First-principles data

PBEsol on rescaled r2SCAN geometries run on Al in Fm-3m, No. 225, (111) cleavage with C occupying interstitial sites on the fracture plane, carbon sheet concentration 3.63/nm², equivalent to 1 in every 4 primitive planar cells, neutral supercell, split at an interlayer distance of 2.30 Å (remark: not checked against measurements) finished: change in relaxed work of separation per C atom (bulk-to-surface segregation energy, negative if embrittling) = -0.09 eV, relative change in relaxed cleavage energy compared with the pristine crystal = -2.6 %, relaxed work of separation W_sep (both surfaces combined) = 1.904 J/m2
r2SCAN+rVV10 on r2SCAN geometries run on Si in Fd-3m, No. 227, brittle cleavage along a (111) sheet of C solutes occupying Si lattice sites, carbon sheet concentration 1.95/nm², equivalent to 1 in every 4 primitive planar cells, neutral supercell, split at an interlayer distance of 2.36 Å (remark: not checked against measurements; may be of another magnetic state; may depend on the slab's thickness; less certain, as the guest may lift the face's reconstruction) finished: change in relaxed work of separation per C atom (bulk-to-surface segregation energy, negative if embrittling) = -0.47 eV, relative change in relaxed cleavage energy compared with the pristine crystal = -4.5 %, relaxed work of separation W_sep (both surfaces combined) = 3.15 J/m2